Calculated properties

Formula	System	Functional	Remark	Result
bare anatase TiO2(101)	Si atom (in SiH2; bonded to 2 H, and to 2 O of the surface) of the adsorbed product of the step SiH3* → SiH2* + H* (earlier: SiH3(NiPr2) dissociates at its bond to NiPr2), coverage 0.86 per nm²	r2SCAN+rVV10	the product may have lower forms	minimum bond distance r$_{min}$(Si–H) 1.47 Å; maximum Si–H bond length 1.50 Å; shortest adsorbate–surface Si–O distance 1.64 Å; longest Si–O(surf) bond length 1.65 Å; height relative to the topmost heavy atom of the surface before adsorption 0.9 Å
hydroxylated m-HfO$_2$($\bar{1}$11) slab with 2.3 singly coordinated and 2.3 bridge-bonded OH groups per nm² of surface	Si atom (bonded to 2 H and N, and to 2 O of the surface) of intact adsorbed SiH3(NMe2), coverage 0.76 per nm²	r2SCAN+rVV10	-	minimum bond distance r$_{min}$(Si–H) 1.51 Å; maximum Si–H bond length 1.59 Å; bonded Si–N distance 1.86 Å; shortest adsorbate–surface Si–O distance 1.80 Å; longest Si–O(surf) bond length 1.82 Å; height relative to the topmost heavy atom of the surface before adsorption 0.3 Å